Simulation summary

Q: What does r2SCAN+rVV10 on r2SCAN geometries give for an isolated Ge atom dissolved in a-SiO$_2$ (OH:Si = 1:6) (ground-state site in each structural model, averaged over models) (remark: not checked against measurements; the glass is a bond-switching model)?
A: The ε(2+/0) − E$_v$ is 2.16 eV.

Task: estimate the harmonic transition-state theory on RPBE//rev-vdW-DF2 result for the reaction Ir(cod)(Cp)* → Ir(cyclo[CCH2CH2CHCHCH2CH2CH])(Cp)* + H* on Ir(211) precovered with 7.7 CO per nm² (1.82 nm² cell, cod: 1,5-cyclooctadiene) (remark: may be too fast, as any rise to the separated fragments isn't counted; the reactant is unbound in this method, so this means little).
Answer: log10 k$_f$(200 °C) in s⁻¹ -1.6, log10 k$_f$(300 °C) in s⁻¹ 0.9 and log10 k$_f$(400 °C) in s⁻¹ 2.7

Q: What does r2SCAN give for a Zn atom (bonded to 4 O; 3.62 Å from the defect) at an O vacancy holding one H (charge -1; as H on metal; the missing O was bonded to 2 Ga and 1 Zn; nearest metals Ga at 1.4 Å, Ga at 1.6 Å, Zn at 1.7 Å, Zn at 3.2 Å and Zn at 3.3 Å) in amorphous Ga-Zn mixed oxide with a molar Ga-to-Zn ratio of 1:5 (remark: such values missed their lab check; a learned potential made the glass; it may ionize in a larger cell; metals trap two of the electrons, and in HSE06 such forms are almost never as stable as charge +1)?
A: The electric quadrupole interaction constant C_Q(⁶⁷Zn) is 21.9 MHz and the asymmetry parameter η of the electric field gradient tensor is 0.51.

Task: estimate the optB88-vdW//rev-vdW-DF2 result for HCOOH* → HCOO* + H* on Rh(111) precovered with 9.9 F/nm² (surface cell area 1.01 nm²) (remark: not checked against measurements).
Answer: reaction energy with each species adsorbed separately 0.54 eV

Q: What does r2SCAN+rVV10 on rev-vdW-DF2 geometries give for an ordered monolayer of the phosphonic acid C12H27O3P (R-PO(OH)2 → RPO3H* + H*, R = dodecyl, H* on a surface anion) on rutile GeO$_2$, clean (110) surface (coverage 3.74 molecules nm⁻², 2 per surface cell) (remark: not checked against measurements; sensitive to the slab's thickness)?
A: The reaction energy per molecule relative to the uncoated surface and gas-phase molecules (negative = favorable) is -3.88 eV.

Task: estimate the r2SCAN result for H diffusion along the Σ7 (321)[-111] symmetric tilt grain boundary in bcc Mo (remark: this method missed its lab check).
Answer: energy penalty for substitutional occupancy by H relative to its most stable state there 1.46 eV and relative energy of interstitial H, referenced to the most stable H state there 0.00 eV

Task: estimate the rev-vdW-DF2 result for a bilayer of GaSe-type In2SeTe (Se-In-In-Te from the bottom) in AbbA CbbC stacking (stacking order: bottom → top, anions: uppercase) (remark: not checked against measurements).
Answer: electrostatic potential difference (vacuum above minus vacuum below) 493.3 mV, in-plane rigid-layer mode frequency 14.2 1/cm and interlayer breathing mode of rigid layers 20.7 1/cm

Task: estimate the HSE06 result for S on O's site next to Zr on Hf's site in monoclinic HfO2 (P21/c) (charge +1, spin 1/2, on the O site with 3 Hf at a mean 2.08 Å, about C1 symmetry, nucleus: Hf with 6 O at 2.05 to 2.25 Å and 1 S at 2.43 Å, 2.43 Å from the atom with the most spin) (remark: this charge is never the stable one; the isotropic part lacks core polarization).
Answer: smallest-magnitude principal value of the ¹⁷⁷Hf hyperfine tensor 4.92 MHz, principal component of A(¹⁷⁷Hf) with the second-largest magnitude 5.64 MHz and principal component of A(¹⁷⁷Hf) with the largest absolute value 14.7 MHz

Q: What does r2SCAN on HSE06 geometries give for Si on Ga's site next to Zn on Ga's site in β-Ga2O3 (C2/m) (charge +1, spin 1/2, on the Ga site with 4 O at a mean 1.84 Å and the Ga site with 4 O at a mean 1.84 Å, about C1 symmetry, nucleus: Ga with 6 O at 1.93 to 2.07 Å, 2.03 Å from the atom with the most spin) (remark: the isotropic part lacks core polarization; in a test radical the isotropic part was over 25% off the all-electron value)?
A: The A$_{iso}$(⁶⁹Ga) is -48.8 MHz and the dipolar hyperfine coupling T(⁶⁹Ga) (A∥ = A$_{iso}$ + 2T) is -0.46 MHz.

Task: estimate the r2SCAN+rVV10 result for an isolated Sn adatom at a close-packed step edge of Cu(100) (remark: this method missed its lab check on barriers).
Answer: hopping activation energy on the upper side of the step, on the terrace 0.485 eV, step-edge diffusion barrier (hopping along the step's foot) 0.229 eV, barrier for adatom descent by rolling over the step edge, from the upper-edge site 0.896 eV, E$_{ES}$ (hopping), descent saddle relative to terrace saddle 0.426 eV, step-down diffusion barrier via atomic exchange, relative to the upper-edge site 0.462 eV and ΔE$_{ES}$ for the exchange mechanism, E$_{TS}$(descent) − E$_{TS}$(terrace) -0.008 eV

Task: estimate the r2SCAN result for Ga incorporated on the P sublattice ($\mathrm{Ga_{P}}$) in InP (q = +4) (remark: such values missed their lab check, which had only other elements; one k-point can split like atoms by about 0.3 eV).
Answer: initial-state E$_B$(defective) − E$_B$(pristine) for In 3d, averaged over 3 atoms 2.8 Å from the defect center 1.51 eV, initial-state E$_B$(defective) − E$_B$(pristine) for P 2p, averaged over 3 atoms 3.3 Å from the defect center 1.29 eV, initial-state shift in In 3d core-electron binding energy (ΔCEBE) from its perfect-crystal value, for a single atom 4.1 Å from the defect center 1.42 eV, initial-state E$_B$(defective) − E$_B$(pristine) for In 3d, averaged over 3 atoms 4.2 Å from the defect center 1.03 eV and initial-state E$_B$(defective) − E$_B$(pristine) for P 2p, averaged over 5 atoms 4.4 Å from the defect center 1.02 eV

Q: What does RPBE//rev-vdW-DF2 give for Ni-terminated δ-Ni$_2$Si(100) (axes b < a < c) precovered with 3.8 SiCl per nm² with adsorbed atomic Si (surface cell area 1.05 nm²) (remark: the same calculation in rev-vdW-DF2 missed its lab check on clean surfaces; the surface itself rearranges)?
A: The adsorption energy relative to that on the clean surface (positive = destabilized) is 0.03 eV.

Task: estimate the r2SCAN-D4/SMD//B3LYP-D4 result for the cleavage of the Si–O bond by HF in water for the SiF$_3$-OSiH$_3$ cluster model of SiO$_2$ (explicit solvation by 4 further H2O, 1 mol dm⁻³ etchant, by an associative mechanism) (remark: this method missed its lab check; no saddle was found, so a constrained structure stands in for it).
Answer: Gibbs free energy of the first transition state (Si-F bond formation and H transfer) relative to the separated reactants at 25 °C 21.2 kJ mol⁻¹

Task: estimate the r2SCAN on HSE06 geometries result for Pd incorporated on the Ti sublattice ($\mathrm{Pd_{Ti}}$) in rutile (TiO$_2$) (charge -2, spin 1, about D2h symmetry, nucleus: O with 2 Ti at 1.86 Å and 1 Pd at 2.10 Å, 2.1 Å from the atom with the most spin, mean of 2 alike).
Answer: ¹⁷O nuclear quadrupole coupling e²Qq/h -2.93 MHz and atomic spin population (Voronoi partitioning) 0.051 electrons

Q: What does r2SCAN+rVV10 give for the band of the bend of OH bonded to Si (mixed with the Si-O stretch of OH bonded to Si; motion of the slab's own bonds; one mode per cell) at the reacting site after the step Hf-O-H* + SiMe3(NMe2) → Hf-O-SiMe3* + HNMe2 (earlier: HfCl4 binds at O-H and loses Cl as HCl, then H2O replaces the grafted group's Cl with OH, releasing HCl (three times)) on α-cristobalite SiO2(101) with 4.9 single silanols per nm² (1.6 nm² cell) (remark: such values missed their lab check in r2SCAN+rVV10; the product may have lower forms)?
A: The harmonic frequency is 1029 1/cm.

Task: estimate the LAK on r2SCAN geometries result for rutile GeO$_2$ (P42/mnm) containing 7.5×10²⁰ cm⁻³ substitutional Ti on Ge sites (2.08% site fraction) (neutral dopants arranged periodically, fixed undoped r2SCAN cell, without spin-orbit interaction) (remark: not checked against measurements).
Answer: doping-induced valence band edge shift (aligned at the host cores) -0.002 eV, unfolded weight at the valence band edge E$_v$ 100 %, projection of the VBM state onto Ti 0.0 %, shift of the conduction band minimum on doping, referenced to the host atomic cores 0.099 eV, spectral weight retained by the conduction band edge 89 % and Ti-projected weight of the conduction-band edge 6.6 %